Compound, Space group, Case, Functional, Formation energy [eV/atom], measured
NbSnSb, Fmmm, -, r2SCAN+rVV10, -0.24, -
TmAg2AsS4, C2, -, r2SCAN+rVV10, -0.83, -
CdGa2Ge2Te2Br2, R-3m, -, r2SCAN+D4, -0.54, -
ThCr2Si2-type SrPd2Sb2, -, -, r²SCAN, -0.82, -
Rh3CdIn2, P4/mmm, -, r²SCAN, -0.44, -
YAu6, R-3, -, r²SCAN, -0.42, -
ZnSiO3 (zinc metasilicate), R-3c, -, HSE, -2.14, ZnSiO3 (phase not stated): formation enthalpy -1262 kJ/mol
SnSb2Te, R-3m, spin-paired calculation, r2SCAN+rVV10, -0.05, -
ScTaN2, P63/mmc, -, r²SCAN, -1.87, -
ScTe (scandium monotelluride), Fm-3m, -, r2SCAN+rVV10, -1.29, -
Na6(CN2)2ClF, P-3m1, -, HSE, -0.90, -
PbScO2F, P4mm, -, r²SCAN, -2.92, -
Sr3SiO, R-3c, -, HSE, -1.36, -
LaOs3Si2, P6/mmm, -, r²SCAN, -0.40, -
TaOIBr, C2/m, -, r2SCAN+rVV10, -1.64, -
K2(BF4)F, C2/c, no spin, r2SCAN+rVV10, -3.15, -
ZrTa3P4, P-6m2, -, r²SCAN, -1.05, -
Cs6PtTe2, Fm-3m, -, r2SCAN+rVV10, -0.78, -
Ti4MoSb, Cmmm, -, r²SCAN, -0.22, -
Ba4Sb2O, I4mm, -, r2SCAN+rVV10, -1.81, -
NaTi3N4, Cmmm, -, r²SCAN, -1.53, -
Ca6CBi2O, Fm-3m, -, r2SCAN+rVV10, -1.26, -
Ti7Ru4Cu4, I4/mmm, -, r²SCAN, -0.51, -
SrS5O16, P1, -, r2SCAN+rVV10, -1.52, -